1. ScOs2B2 (Fddd): DFT (r2SCAN) E_f -0.5 eV atom⁻¹
2. Li3Cr3V2S8 (P-3m1), transition: Curie: r²SCAN+rVV10 fit to orders, Monte Carlo Curie temperature TC by total-energy mapping 256 K